## clean Ru(0001), C atom (bonded to 2 C and N, and to Ru of the surface; C-C 1.42 to 1.44 Å, C-N 1.42 Å, C-surface Ru 2.35 Å) of intact adsorbed benzotriazole, adsorbed at a surface density of 0.99 × 10¹⁴ per cm²
r²SCAN ΔSCF on r²SCAN+rVV10 geometries results
remark: not checked against measurements
core-level C 1s binding-energy shift (relative to C bonded to N and 2 C in gaseous benzotriazole, 1.36, 1.39 and 1.41 Å from its heavy neighbours, after adding the adsorbate-free surface's work function): -1.23 eV
initial-state part of the C 1s shift (relative to C bonded to N and 2 C in gaseous benzotriazole, 1.36, 1.39 and 1.41 Å from its heavy neighbours, after adding the adsorbate-free surface's work function): 1.90 eV
final-state (screening) part of the C 1s shift (relative to C bonded to N and 2 C in gaseous benzotriazole, 1.36, 1.39 and 1.41 Å from its heavy neighbours, after adding the adsorbate-free surface's work function): -3.13 eV

## Mo(110), with half a layer of O in threefold hollows (2×1), C atom (bonded to H and 2 N; C-N 1.34 Å) of intact adsorbed 1,2,4-triazole, coverage 0.89 per nm²
r²SCAN ΔSCF on r²SCAN+rVV10 geometries results
remark: not checked against measurements
core-level C 1s binding-energy shift (relative to C bonded to H and 2 N in gaseous triazole, 1.32 and 1.36 Å from its heavy neighbours, after adding the adsorbate-free surface's work function): -1.21 eV
initial-state part of the C 1s shift (relative to C bonded to H and 2 N in gaseous triazole, 1.32 and 1.36 Å from its heavy neighbours, after adding the adsorbate-free surface's work function): 1.77 eV
final-state (screening) part of the C 1s shift (relative to C bonded to H and 2 N in gaseous triazole, 1.32 and 1.36 Å from its heavy neighbours, after adding the adsorbate-free surface's work function): -2.98 eV

## α-cristobalite SiO2(101) with 4.9 single silanols per nm², C atom (in C6H20HfN3O3Sn; bonded to 3 H and N; C-N 1.47 Å; one of 2 alike) of the adsorbed product of the step Sn-O-H* + Hf(NMe2)4 → Sn-O-Hf(NMe2)3* + HNMe2 (earlier: SnCl4 binds at O-H and loses Cl as HCl, then H2O replaces the grafted group's Cl with OH, releasing HCl (three times)), coverage 0.61 per nm²
r²SCAN ΔSCF on r²SCAN+rVV10 geometries results
remark: not checked against measurements; the product may have lower forms
core-level C 1s binding-energy shift (relative to C bonded to 3 H and N in gaseous Hf(NMe2)4): 0.64 eV
initial-state part of the C 1s shift (relative to C bonded to 3 H and N in gaseous Hf(NMe2)4): 1.22 eV
final-state (screening) part of the C 1s shift (relative to C bonded to 3 H and N in gaseous Hf(NMe2)4): -0.58 eV

## hydroxylated alpha-phase Al2O3 (0001) with 15.3 × 10¹⁴ bridging OH groups per cm², C atom (in C2F3O2; bonded to 3 F and C) of the adsorbed product of the step OH* + CF3COOH → O2CCF3* + H2O, adsorbed at a surface density of 0.73 × 10¹⁴ per cm²
r²SCAN ΔSCF on r²SCAN+rVV10 geometries results
remark: not checked against measurements; the product may have lower forms
core-level C 1s binding-energy shift (relative to C bonded to 3 F and C in gaseous CF3COOH): -2.30 eV
initial-state part of the C 1s shift (relative to C bonded to 3 F and C in gaseous CF3COOH): -1.13 eV
final-state (screening) part of the C 1s shift (relative to C bonded to 3 F and C in gaseous CF3COOH): -1.17 eV

## clean W(110), C atom (bonded to 3 C and Ru; one of 3 alike) of intact adsorbed (2,4-dimethylpentadienyl)(ethylcyclopentadienyl)ruthenium, adsorbed at a surface density of 0.88 × 10¹⁴ per cm²
RPBE ΔSCF on r²SCAN+rVV10 geometries results
remark: not checked against measurements; partly dissociated, with a bond stretched by over 18%
core-level C 1s binding-energy shift (relative to C bonded to 3 C and Ru in gaseous Ru(EtCp)(dmpd), 1.43, 1.43, 1.50 and 2.15 Å from its heavy neighbours, after adding the adsorbate-free surface's work function): -0.50 eV

## bare bixbyite In2O3(111), C atom (in C2H3O2; bonded to 2 O and C) of reacted acetic acid (split into C2H3O2 (on In) and H (on O)), coverage 0.56 per nm²
PBEsol ΔSCF on r²SCAN+rVV10 geometries results
remark: not checked against measurements; other products may be lower; less sure, as electrons probably drifted into a level that the hole pulls down
core-level C 1s binding-energy shift (relative to C bonded to 2 O and C in gaseous AcOH): -1.45 eV

## fluorinated m-HfO2(-111) at a coverage of 18.3 F atoms nm⁻², C atom (in C2H6In; bonded to 3 H and In; one of 2 alike) of reacted InMe3 (split into C2H6In (on F) and CH3 (on Hf)), adsorbed at a surface density of 0.76 × 10¹⁴ per cm²
HSE06 ΔSCF on r²SCAN+rVV10 geometries results
remark: not checked against measurements; the surface is metastable, as it has a lower form; other products may be lower
core-level C 1s binding-energy shift (relative to C bonded to 3 H and In in gaseous InMe3): 1.15 eV

## clean Ir(111), C atom (in CH2; bonded to 2 H, and to 2 Ir of the surface) of the adsorbed product of the step Me* → CH2* + H* (earlier: Me is adsorbed alone), adsorbed at a surface density of 0.98 × 10¹⁴ per cm²
PBEsol ΔSCF on r²SCAN+rVV10 geometries results
remark: not checked against measurements; the product may have lower forms
core-level C 1s binding-energy shift (relative to C bonded to 4 H in gaseous CH4, after adding the adsorbate-free surface's work function): -1.98 eV

## Si(100)-(2×1) with two H atoms per dimer, one at each end, C atom (in C2HF3O2; bonded to 2 O and C, and to Si of the surface) of reacted CF3COOH (inserted into a surface Si-Si bond), adsorbed at a surface density of 0.85 × 10¹⁴ per cm²
PBEsol ΔSCF on r²SCAN+rVV10 geometries results
remark: not checked against measurements; other products may be lower
core-level C 1s binding-energy shift (relative to C bonded to 2 O and C in gaseous CF3COOH): -3.76 eV

## clean GaAs(110) surface, C atom (in CH3; bonded to 3 H, and to Ga of the surface) of reacted GaMe3 (split into C2H6Ga (on As) and CH3 (on Ga)), adsorbed at a surface density of 0.74 × 10¹⁴ per cm²
r²SCAN ΔSCF on r²SCAN+rVV10 geometries results
remark: not checked against measurements; other products may be lower
core-level C 1s binding-energy shift (relative to C bonded to 3 H and Ga in gaseous GaMe3): -1.55 eV
initial-state part of the C 1s shift (relative to C bonded to 3 H and Ga in gaseous GaMe3): 0.45 eV
final-state (screening) part of the C 1s shift (relative to C bonded to 3 H and Ga in gaseous GaMe3): -2.00 eV

## hydroxylated (-111) face of monoclinic-phase ZrO2 bearing 4.5 bridging OH groups per square nanometer, C atom (in C5H6OZr; bonded to H, 2 C and Zr; one of 5 alike) of the adsorbed product of the step (O)2Zr(C5H5)(NMe2)* + H2O → (O)2Zr(C5H5)(OH)* + HNMe2 (earlier: ZrCp(NMe2)3 binds at O-H and loses NMe2 as HNMe2, then the grafted group loses NMe2 as HNMe2 to another O-H), adsorbed at a surface density of 0.75 × 10¹⁴ per cm²
r²SCAN ΔSCF on r²SCAN+rVV10 geometries results
remark: not checked against measurements; the product may have lower forms
core-level C 1s binding-energy shift (relative to C bonded to H, 2 C and Zr in gaseous ZrCp(NMe2)3): -0.58 eV
initial-state part of the C 1s shift (relative to C bonded to H, 2 C and Zr in gaseous ZrCp(NMe2)3): 0.24 eV
final-state (screening) part of the C 1s shift (relative to C bonded to H, 2 C and Zr in gaseous ZrCp(NMe2)3): -0.82 eV

## clean NiSi(010) slab (Miller indices referred to the Pnma cell with b shortest), C atom (in CO; bonded to O, and to Ni of the surface) of reacted Ni(CO)4 (split into C3NiO3 (on Ni and Si) and CO (on Ni)), adsorbed at a surface density of 0.89 × 10¹⁴ per cm²
PBEsol ΔSCF on r²SCAN+rVV10 geometries results
remark: not checked against measurements; the thin slab distorts; the surface is metastable, as it has a lower form; other products may be lower
core-level C 1s binding-energy shift (relative to C bonded to O and Ni in gaseous Ni(CO)4, after adding the adsorbate-free surface's work function): -3.04 eV

## H-terminated 4H-SiC(0001) (one H per surface Si), C atom (in CHF2; bonded to H and 2 F, and to Si of the surface) of reacted CF2 (turned into CHF2 (with H from the slab, on Si)), adsorbed at a surface density of 1.02 × 10¹⁴ per cm²
r²SCAN ΔSCF on r²SCAN+rVV10 geometries results
remark: not checked against measurements; other products may be lower
core-level C 1s binding-energy shift (relative to C bonded to 2 F in gaseous CF2): -4.76 eV
initial-state part of the C 1s shift (relative to C bonded to 2 F in gaseous CF2): -1.41 eV
final-state (screening) part of the C 1s shift (relative to C bonded to 2 F in gaseous CF2): -3.35 eV

## clean CoSi2(111) surface with Si–Co–Si trilayer termination, C atom (bonded to 2 H, C and S) of intact adsorbed EtSH, adsorbed at a surface density of 0.91 × 10¹⁴ per cm²
r²SCAN ΔSCF on r²SCAN+rVV10 geometries results
remark: not checked against measurements
core-level C 1s binding-energy shift (relative to C bonded to 2 H, C and S in gaseous EtSH, after adding the adsorbate-free surface's work function): -1.42 eV
initial-state part of the C 1s shift (relative to C bonded to 2 H, C and S in gaseous EtSH, after adding the adsorbate-free surface's work function): 1.24 eV
final-state (screening) part of the C 1s shift (relative to C bonded to 2 H, C and S in gaseous EtSH, after adding the adsorbate-free surface's work function): -2.66 eV